Simulation summary

CuNi2SbO6 (space group P1), 121Sb Mössbauer spectrum
functional: r2SCAN
isomer shift against InSb (Sb): 6.85 mm/s
quadrupole coupling (Sb): 1.54 mm/s
field gradient Vzz (Sb): -3.51 ×10²¹ V/m²
field gradient's asymmetry (Sb): 0.65

Mg2Ag4ZnGa2 (space group C2/m)
functional: r2SCAN
resistivity times mean free path along worst axis: 14.8 ×10⁻¹⁶ Ω m²

RbTmSnCl6 (space group P312)
functional: r2SCAN+rVV10
hole mass (in the ab plane): 7.0 m_e
hole mass (along c): 9.7 m_e

LaSc2Ag (space group P4/mmm)
functional: r2SCAN
electrons per atom (filled shells, La 5d): 2.7
band centre from the Fermi level (filled shells, La 5d): -1.02 eV
electrons per atom (filled shells, La 4f): 0.1
band centre from the Fermi level (filled shells, La 4f): -0.59 eV
electrons per atom (filled shells, Sc 3d): 1.7
band centre from the Fermi level (filled shells, Sc 3d): -1.06 eV

MnAgZn3 (space group Cmcm)
functional: r2SCAN
largest spin moment within a sphere: 3.92 μB

CaCu5In (space group R-3m)
functional: r2SCAN
mean Bader charge (Ca): 1.38 e
mean Bader charge (Cu): -0.29 e
mean Bader charge (In): 0.06 e

Tl3LaNp2Te6 (space group C2/m)
functional: r2SCAN+rVV10
volume: 36.2 Å³/atom

La2YbRhO6 (space group P2_1/c)
functional: r2SCAN
electrons per atom (filled shells, La 5d): 1.1
band centre from the valence band top (filled shells, La 5d): -3.79 eV
electrons per atom (filled shells, La 4f): 0.2
band centre from the valence band top (filled shells, La 4f): -2.75 eV
electrons per atom (filled shells, Yb 5d): 1.2
band centre from the valence band top (filled shells, Yb 5d): -3.86 eV

Mg2Co5B4 (space group Fmmm)
functional: r2SCAN
field gradient Vzz (Mg): -0.69 ×10²¹ V/m²
field gradient's asymmetry (Mg): 0.43
quadrupole coupling size (Mg): 3.32 MHz
highest NQR line (Mg): 0.963 MHz
field gradient Vzz (B): 1.12 ×10²¹ V/m²
field gradient's asymmetry (B): 0.95

CaIr2Zn2B (space group P4/mmm)
functional: r2SCAN
interband ε2 (3 eV): 12
interband ε2 (5 eV): 7.4

Ba3Y4Te8 (space group C2/m)
functional: r2SCAN+rVV10
mean Bader charge (Ba): 1.31 e
mean Bader charge (Y): 1.80 e
mean Bader charge (Te): -1.39 e

CsLiPuCl5 (space group C2/c)
functional: r2SCAN+rVV10 shifted to the HSE06 gap
onset of direct absorption at 1 per μm: 3.54 eV
computed onset above band gap: 0.10 eV
onset of direct absorption at 10 per μm: 6.15 eV
direct absorption at 589 nm: 0.00 per μm
efficiency of an ideal solar cell 0.5 μm thick by direct absorption: 0.8 %

In5Ga4Bi2 (space group C2/m)
functional: r2SCAN
states at Fermi level with spin-orbit coupling: 0.36 per eV per atom

Rb2Bi(IO3)5 (space group Aem2)
functional: r2SCAN shifted to the HSE06 gap
refractive index at 589 nm (along a): 2.03
refractive index at 589 nm (along b): 2.06
refractive index at 589 nm (along c): 2.01

RbAg2CuBr4 (space group Pmn2_1)
functional: r2SCAN+rVV10
nearest neighbours (Cu–Br): 2.41 Å
nearest neighbours (Ag–Br): 2.69 Å
nearest neighbours (Rb–Br): 3.29 Å

Sc4HfNi5 (space group P4/mmm)
functional: r2SCAN
volume: 15.7 Å³/atom